r²SCAN gives Zn4Se3S (R3m) a bulk modulus B of 68 GPa.
r²SCAN+rVV10 gives a LaH2(111)/Ti6O(0001) junction a work of separation (WoS) of 2.35 J/m^2, a shortest distance across the interface of 1.97 Å and a ΔΦ (LaH2 relative to Ti6O) of -1.85 eV.
r²SCAN+rVV10 with HSE06 band edges predicts that the Sr2In2O5(100)/AlAs(110) interface has a valence band offset of Sr2In2O5 with respect to AlAs of -1.39 eV and a conduction band offset of Sr2In2O5 with respect to AlAs of -1.07 eV.
r²SCAN+rVV10 predicts that an InGaP2(100) [zincblende (110)]/OsP2(101) junction has a work of separation (WoS) of 1.71 J/m^2, a shortest distance across the interface of 2.19 Å and an interface dipole (ID) of -0.384 eV.
r²SCAN+rVV10 with HSE06 band edges gives R-3c Al2O3(0001) on R-3c Cr2O3(0001) a valence band offset of Al2O3 with respect to Cr2O3 of -1.59 eV and a conduction band offset of Al2O3 with respect to Cr2O3 of 2.06 eV.
r²SCAN+rVV10 predicts that a Sb2Te(0001)/TiN(100) junction, coincidence cell 2 has a work of separation (WoS) of 0.685 J/m^2, a shortest distance across the interface of 3.02 Å and a ΔΦ (Sb2Te relative to TiN) of 1.70 eV.
r²SCAN+rVV10 with HSE06 band edges predicts that the La4Ti3O12(10-14)/HfSe3(001) interface has a valence band offset of La4Ti3O12 with respect to HfSe3 of -1.09 eV and a conduction band offset of La4Ti3O12 with respect to HfSe3 of 2.57 eV.
r²SCAN+rVV10 predicts that a SrNbO3(010)/MoSe2(0001) junction (remark: this method failed a lab check: work of separation) has a work of separation (WoS) of 1.04 J/m^2.
r²SCAN predicts that the (311) surface of Fe3Ge (Fm-3m) has a work function Φ of 4.37 eV.
r²SCAN+rVV10 gives a hexagonal NbN(10-10)/HgCdTe2(001) [zincblende (100)] junction (remark: this method failed a lab check: work of separation) a work of separation (WoS) of 0.337 J/m^2.
r²SCAN+rVV10 predicts that 1L-WSTe/1L-GeSe has an interlayer binding energy of 20.3 meV/Å², a vdW gap width of 3.56 Å and an interfacial dipole shift of -0.142 eV.
r²SCAN+rVV10 predicts that 1L-MoSSe/1L-MoTeSe has an interlayer binding energy of 17.5 meV/Å², a vdW gap width of 3.52 Å and an interfacial dipole shift of -0.0373 eV.
HSE06 with r²SCAN's spin-orbit shift gives 1L-PtTe2/1L-WSe2 a calculated band gap Eg of WSe2 of 1.72 eV and a calculated band gap Eg of PtTe2 of 0.646 eV.
r²SCAN+rVV10 gives a Ni3Si(110)/CuBS2(101) junction (remark: this method failed a lab check: work of separation) a work of separation (WoS) of 2.56 J/m^2.
r²SCAN+rVV10 with HSE06 band edges gives the TiS2(0001)/B6O(0001) interface, coincidence cell 2 a valence band offset of TiS2 with respect to B6O of 2.36 eV and a conduction band offset of TiS2 with respect to B6O of 0.175 eV.
r²SCAN gives Ca5Ge3 on Si(110) an interfacial energy σ of 0.523 J/m^2.
r²SCAN+rVV10 with HSE06 band edges predicts that Fm-3m Rb2Se(110) on P-4m2 AlInP2(112) [zincblende (110)] has a valence band offset of Rb2Se with respect to AlInP2 of -0.955 eV and a conduction band offset of Rb2Se with respect to AlInP2 of -0.511 eV.
r²SCAN+rVV10 gives a ScAl3(100)/HgF2(110) junction, coincidence cell 3 a shortest distance across the interface of 1.76 Å and an interface dipole (ID) of -1.70 eV.
r²SCAN+rVV10 predicts that Pm-3m CuAu3(110) on Pm-3n W(110) has a work of separation (WoS) of 4.68 J/m^2, a shortest distance across the interface of 2.57 Å and a ΔΦ (CuAu3 relative to W) of 0.608 eV.
r²SCAN+rVV10 predicts that a zinc-blende BN(110)/trigonal GeO2(10-11) junction has a shortest distance across the interface of 1.43 Å.
r²SCAN+rVV10 predicts that a Sb2AsS2(20-1)/SnO(001) junction has a work of separation (WoS) of 0.339 J/m^2, a shortest distance across the interface of 3.44 Å and an interface dipole (ID) of 0.278 eV.
r²SCAN+rVV10 predicts that R-3m PtCoO2(0001) on P-3m1 Ge2Sb2Te5(0001) (remark: this method failed a lab check: work of separation) has a work of separation (WoS) of 2.84 J/m^2.
r²SCAN+rVV10 gives a Pt(100)/ZnAl2Te4(100) junction a shortest distance across the interface of 2.41 Å and an interface dipole (ID) of 0.353 eV.
r²SCAN+rVV10 with HSE06 band edges gives the Sc(0001)–ML PtTe2 interface (remark: the sheet didn't stay whole; this method failed a lab check: a barrier's change between two contacts, against spectra) an n-type Schottky barrier height of 1.02 eV and a p-type Schottky barrier height of -0.366 eV.
HSE06 with r²SCAN's spin-orbit shift gives 1L-PtTeS/1L-PtSSe a calculated band gap Eg of PtSSe of 2.11 eV and a calculated band gap Eg of PtTeS of 1.23 eV.
r²SCAN+rVV10 gives the Cd(0001)–ML WS2 interface an unrelaxed W_sep of 0.451 J/m^2, a height of the monolayer above the substrate surface of 3.22 Å, a WF of the contact of 3.83 eV and a vacuum level shift on adding the 2D layer of 0.336 eV.
r²SCAN predicts that monoclinic TaNbO4 (C2/m, monoclinic) has a formation energy per atom of -2.82 eV per atom.
r²SCAN+rVV10 with HSE06 band edges predicts that the Li3Sb(100)/BaSnO3(100) interface has a valence band offset of Li3Sb with respect to BaSnO3 of 3.47 eV and a conduction band offset of Li3Sb with respect to BaSnO3 of 1.91 eV.
HSE06+SOC gives Zn0.75Mg0.25Se/Ge on Si0.125Ge0.875(110) (remark: this method failed a lab check: barrier for electrons) a conduction band offset of Ge with respect to Zn0.75Mg0.25Se of -0.150 eV.
r²SCAN+rVV10 predicts that a Ba2ZnAs2(110)/MoO3(100) junction has a work of separation (WoS) of 1.48 J/m^2, a shortest distance across the interface of 2.59 Å and an interface dipole (ID) of -4.61 eV.
r²SCAN+rVV10 with HSE06 band edges gives Fm-3m Al(100) on Fm-3m PbS(100) (remark: this method failed a lab check: a barrier's change between two metals on one substrate) a p-type Schottky barrier height of 0.601 eV.
r²SCAN+rVV10 with HSE06 band edges gives R-3m NaN3(01-12) on P42/mnm MgF2(110) a valence band offset of NaN3 with respect to MgF2 of 3.41 eV and a conduction band offset of NaN3 with respect to MgF2 of -0.982 eV.